{"formula": "beta-gallia", "case": "pair made of an O monovacancy and a Ca-for-Ga substitution (V_O–Ca_Ga), charge +3, spin 1, on the Ga site with 4 O at a mean 1.84 Å and the O site with 3 Ga at a mean 1.91 Å, about C1 symmetry, nucleus: O with 3 Ga at 1.84 to 1.98 Å, 2.55 Å from the atom with the most spin", "xc": "DD-PBE0 on HSE06 geometries", "isotropic hyperfine interaction with the oxygen-17 nucleus [MHz]": -14.2, "anisotropic ¹⁷O hyperfine coupling constant b (A∥ = a + 2b) [MHz]": -9.99, "¹⁷O C_Q [MHz]": 3.57, "spin-up minus spin-down electron count in the atom's Voronoi cell [electrons]": 0.113}
{"formula": "m-hafnium dioxide", "case": "pair made of an Y-for-Hf substitution and a Nb-for-Hf substitution (Y_Hf–Nb_Hf), charge +1, spin 1/2, about C1 symmetry, nucleus: O with 1 Nb at 1.88 Å, 1 Hf at 2.20 Å and 1 Y at 2.23 Å, 2.88 Å from the atom with the most spin", "xc": "PBEsol on HSE06 geometries", "isotropic hyperfine interaction with the oxygen-17 nucleus [MHz]": -2.58, "anisotropic ¹⁷O hyperfine coupling constant b (A∥ = a + 2b) [MHz]": -4.75, "¹⁷O C_Q [MHz]": -0.42, "spin-up minus spin-down electron count in the atom's Voronoi cell [electrons]": 0.029}
{"formula": "magnesia (MgO)", "case": "pair made of a Ti-for-Mg substitution and a Li-for-Mg substitution (Ti_Mg–Li_Mg), charge 0, spin 1/2, about Cs symmetry, nucleus: O with 1 Ti at 2.09 Å and 5 Mg at 2.12 to 2.13 Å, 2.09 Å from the atom with the most spin, mean of 2 alike", "xc": "r²SCAN on HSE06 geometries", "remark": "in a test radical the isotropic part was over 25% off the all-electron value", "isotropic hyperfine interaction with the oxygen-17 nucleus [MHz]": -2.71, "anisotropic ¹⁷O hyperfine coupling constant b (A∥ = a + 2b) [MHz]": -4.03}
{"formula": "α-Al2O3", "sg": "R-3c", "case": "Ga on Al's site next to interstitial O, charge -1, spin 1/2, about C1 symmetry, nucleus: O with 3 Al at 1.85 to 1.98 Å and 1 O at 1.86 Å, part of the defect and with the most spin", "xc": "DD-PBE0 on HSE06 geometries", "remark": "this charge is never the stable one", "isotropic hyperfine interaction with the oxygen-17 nucleus [MHz]": -63.8, "anisotropic ¹⁷O hyperfine coupling constant b (A∥ = a + 2b) [MHz]": -88.3, "¹⁷O C_Q [MHz]": -6.21, "spin-up minus spin-down electron count in the atom's Voronoi cell [electrons]": 0.493}
{"formula": "monoclinic zirconium oxide", "sg": "P2₁/c, no. 14", "case": "pair made of H at an interstitial site and a Nb-for-Zr substitution (Hᵢ–Nb_Zr), charge -1, spin 1/2, about C1 symmetry, nucleus: O with 2 Zr at 2.03 to 2.14 Å and 1 Nb at 2.08 Å, 2.08 Å from the atom with the most spin", "xc": "r²SCAN on HSE06 geometries", "remark": "in a test radical the isotropic part was over 25% off the all-electron value", "isotropic hyperfine interaction with the oxygen-17 nucleus [MHz]": 0.35, "anisotropic ¹⁷O hyperfine coupling constant b (A∥ = a + 2b) [MHz]": -2.90}
{"formula": "HZO (HfZrO₄)", "sg": "Pc, no. 7", "case": "pair made of a Ti-for-Hf substitution and a La-for-Zr substitution (Ti_Hf–La_Zr), polar orthorhombic phase, Hf and Zr in alternate (001) planes, charge -2, spin 1/2, about C1 symmetry, nucleus: O with 1 Hf at 2.08 Å, 2 Zr at 2.08 to 2.19 Å and 1 Ti at 2.48 Å, 2.48 Å from the atom with the most spin", "xc": "DD-PBE0 on HSE06 geometries", "isotropic hyperfine interaction with the oxygen-17 nucleus [MHz]": -2.94, "anisotropic ¹⁷O hyperfine coupling constant b (A∥ = a + 2b) [MHz]": -0.96, "¹⁷O C_Q [MHz]": -1.19, "spin-up minus spin-down electron count in the atom's Voronoi cell [electrons]": 0.009}
{"formula": "cubic Y2O3", "sg": "Ia-3", "case": "N on O's site next to N on O's site, charge +1, spin 1/2, about C2 symmetry, nucleus: O with 4 Y at 2.21 to 2.34 Å, 3.07 Å from the atom with the most spin, mean of 2 alike", "xc": "DD-PBE0 on HSE06 geometries", "isotropic hyperfine interaction with the oxygen-17 nucleus [MHz]": 0.63, "anisotropic ¹⁷O hyperfine coupling constant b (A∥ = a + 2b) [MHz]": -0.18, "¹⁷O C_Q [MHz]": 0.57, "spin-up minus spin-down electron count in the atom's Voronoi cell [electrons]": -0.001}
{"formula": "hexagonal La2O3", "sg": "P-3m1", "case": "Hf on La's site next to Hf on La's site, charge +1, spin 1/2, about C1 symmetry, nucleus: O with 1 Hf at 2.05 Å and 3 La at 2.39 to 2.46 Å, 2.05 Å from the atom with the most spin, mean of 2 alike", "xc": "r²SCAN on HSE06 geometries", "remark": "this charge is never the stable one; in a test radical the isotropic part was over 25% off the all-electron value", "isotropic hyperfine interaction with the oxygen-17 nucleus [MHz]": -6.11, "anisotropic ¹⁷O hyperfine coupling constant b (A∥ = a + 2b) [MHz]": -4.54}
{"formula": "rutile (titania)", "case": "pair made of H at an interstitial site and an Al-for-Ti substitution (Hᵢ–Al_Ti), charge +1, spin 1/2, about C1 symmetry, nucleus: O with 3 Ti at 1.95 to 2.00 Å, 2.77 Å from the atom with the most spin", "xc": "HSE06", "isotropic hyperfine interaction with the oxygen-17 nucleus [MHz]": -5.53, "anisotropic ¹⁷O hyperfine coupling constant b (A∥ = a + 2b) [MHz]": -4.14, "¹⁷O C_Q [MHz]": 1.91, "nuclear quadrupole coupling asymmetry η": 0.65, "spin-up minus spin-down electron count in the atom's Voronoi cell [electrons]": 0.022, "local s-channel spin population (PAW-sphere projection) [electrons]": 0.001}